Calculated properties

We ran PBEsol on Mg5Sn2 (space group Ibam) (remark: without LO-TO splitting) and found that its top zone-centre optical mode is 275 cm-1. When $\mathrm{Sn_{Bi}}$ in AsBiCaMg$_{2}$ (space group P3m1, trigonal) (on 1 of 9 sublattice sites) is calculated with r2SCAN, the calculated largest gap near E$_{F}$ is 0.987 eV and the calculated E$_{gap}$ (HOMO-LUMO) is 0.000 eV. When the (100) face of LiNaTe (space group P4/nmm, tetragonal) (slab thickness = 13.4 Å) is calculated with r²SCAN+rVV10, the surface energy γ is 0.51 J/m². When Cu$_{4}$Ge$_{2}$HgMnTe$_{8}$ (space group Amm2, orthorhombic) is calculated with PBEsol, the volume per atom is 27.4 Å3/atom. We ran TASK on the (110) surface of Zr2MnCu (space group P4/mmm) (4.5 Å film) (remark: doubtful) and found that its net magnetization is 0.16 μB per atom. When $\mathrm{P_{Ge}}$ in GeSi (space group Pnnm, orthorhombic) (on 1 of 16 sublattice sites) is calculated with r2SCAN, the substitutional energy is 0.57 eV. We ran PET-MAD-S 1.6 (machine-learned potential) on $\mathrm{Bi_{Ti}}$ in Ag$_{4}$Te$_{4}$Ti (space group I$\bar{4}$2m, tetragonal) (on 1 of 4 sublattice sites) and found that its substitutional energy is 3.08 eV. We ran r2SCAN on Si$_{2}$Ta (space group I4/mmm, tetragonal) and found that its crystal density is 9.047 g/cm^3, its average nearest-neighbor distance is 2.674 Å and its Si–neighbour distance averaged over the 10 closest atoms is 2.686 Å. Experiment gives Si2Ta (P6222) a density of 9.2 g/cm³. When the (11$\bar{2}$0) face of CoNi$_{3}$Pt (space group R3m, rhombohedral) (slab thickness = 6.4 Å) is calculated with HSEsol (remark: doubtful: it includes the strain energy of another functional's geometry), the surface energy γ is 1.98 J/m². We ran PBEsol+U on the (001) face of NiO$_{4}$W (space group P2$_{1}$/c, monoclinic) (slab thickness = 10.0 Å) and found that its largest on-site spin moment is 1.728 μB. When $\mathrm{Se_{Te}}$ (q = 0) (site 2 of 3) in Cd$_{6}$S$_{2}$SeTe$_{3}$ (space group P3m1, trigonal) (36-atom simulation cell, with respect to the elemental phases) is calculated with r2SCAN, the energy of formation is -0.51 eV. We ran PBEsol on Mg$_{2}$Pd$_{9}$Ti (space group P4/mmm, tetragonal) and found that its near-Fermi-level density of states (DOS, window half-width ≈ 0.4 eV) is 0.833 states/eV per atom. We ran LAK on Ge$_{3}$NiPt$_{4}$Sr$_{2}$ (space group P$\bar{4}$m2, tetragonal) and found that its near-Fermi-level density of states (DOS, window half-width ≈ 0.4 eV) is 0.685 states/eV per atom. When the (10$\bar{1}$1) face of Au$_{3}$Sb$_{2}$ (space group P$\bar{3}$m1, trigonal) (slab thickness = 9.5 Å) is calculated with HSE06, the vacuum work function is 4.40 eV. When Mg2Rh (space group P-62m) is calculated with PET-OMat-S (machine-learned potential), the volume per atom is 17.2 Å3/atom. When the (001) face of FeNi (space group I4$_{1}$/amd, tetragonal) (slab thickness = 12.4 Å) is calculated with PBEsol (remark: doubtful), the near-Fermi-level density of states (DOS, window half-width ≈ 0.2 eV) is 1.053 states/eV per atom and the DOS spin polarization near E$_{F}$ is -67.88 %. When As$_{3}$Nb$_{4}$P$_{3}$Ta$_{2}$ (space group P1, triclinic) is calculated with HSE06, the near-Fermi-level density of states (DOS, window half-width ≈ 0.4 eV) is 0.138 states/eV per atom. We ran r²SCAN+rVV10 on the (10$\bar{1}$0) face of Ga$_{3}$NiSi$_{2}$Y$_{3}$ (space group P$\bar{6}$2m, hexagonal) (slab thickness = 11.8 Å) and found that its vacuum work function is 3.17 eV. When a slab model of the (10$\bar{1}$0) surface of In$_{3}$Ir$_{2}$Mg$_{3}$Pd (~13 Å thick, indexed on the ordered crystal's axes, outermost In replaced by Al) is calculated with HSE06, the near-Fermi-level density of states (DOS, window half-width ≈ 0.2 eV) is 0.329 states/eV per atom. When Br$_{6}$MgSc$_{2}$ (space group C2/m, monoclinic) is calculated with HSE06+D3(BJ), the near-Fermi-level density of states (DOS, window half-width ≈ 0.4 eV) is 0.388 states/eV per atom. When IrKS$_{2}$ (space group R$\bar{3}$m, rhombohedral) is calculated with r²SCAN+D3(BJ), the electron band mass is 0.41 mₑ. When $\mathrm{v_{Pd}}$ (q = 0) (13-fold site) in Hf$_{3}$Pd$_{2}$Ti (space group P4mm, tetragonal) (24-atom simulation cell, with respect to the elemental phases) is calculated with SOGGA (remark: doubtful: it includes the strain energy of another functional's geometry), the energy of formation is 2.80 eV. We ran HSE06 on $\mathrm{O_{i}}$ (q = 0) in AlSiY (space group P31m, trigonal) (27-atom simulation cell, with respect to the elemental phases) (remark: doubtful: it includes the strain energy of another functional's geometry) and found that its energy of formation is -3.38 eV. We ran vdW-DF2 on the (010) face of AlCdCuS$_{3}$ (space group Cm, monoclinic) (slab thickness = 7.6 Å) and found that its E$_{vac}$ − E$_{VBM}$ is 5.49 eV. We ran PBEsol+DMFT on the (11$\bar{2}$0) face of AgCo$_{3}$ (space group P$\bar{6}$m2, hexagonal) (slab thickness = 5.2 Å) and found that its maximum long-time d-shell magnetic moment in the paramagnetic phase is 1.489 μB, its maximum short-time (τ = 0) d-shell moment is 1.822 μB and its quasi-particle mass in units of the bare band mass is 3.931. We ran PBEsol on the (001) face of AlGe$_{2}$V$_{8}$ (space group C2/m, monoclinic) (slab thickness = 11.2 Å) and found that its vacuum work function is 3.77 eV. We ran HSE12 on the (010) face of AlIn$_{2}$Ir$_{2}$NiTi$_{3}$ (space group Amm2, orthorhombic) (slab thickness = 19.0 Å) and found that its vacuum work function is 4.29 eV. We ran HSEsol on As$_{2}$Au$_{2}$BiPd$_{2}$SbSr$_{2}$ (space group Imma, orthorhombic) and found that its volume per atom is 22.7 Å3/atom. We ran HSE06 on Sn substituting for Mg in AlB2-type MgB2 (space group P6/mmm) (1 in 24) and found that its near-Fermi-level density of states (DOS, window half-width ≈ 0.4 eV) is 0.177 states/eV per atom. When the (11$\bar{2}$0) face of Cu$_{2}$NiRh (space group R$\bar{3}$m, rhombohedral) (slab thickness = 7.7 Å) is calculated with MS-B86bl, the net magnetization is 0.22 μB per atom. We ran PBEsol on a neutral Ir-on-Mn antisite in TaMnIrRh (space group I-4m2) (32-atom cell, from the pure elements) and found that its energy of formation is -0.34 eV. We ran MACE-MPA-0+D3(BJ) (machine-learned potential) on TiSnSe4 (space group P2/c) and found that its E$_{form}$ is -0.73 eV/atom.